At the DFT (r2SCAN) level, cubic Hf3TaN (hafnium tantalum nitride) [Pm-3m] (remark: without LO-TO splitting) shows a highest zone-center phonon of 523 cm-1.

According to MACE-MPA-0+D3(BJ) (machine-learned potential), monoclinic POFCl2 [P21/c] (at 8 GPa) has a volume of 16 Å³/atom.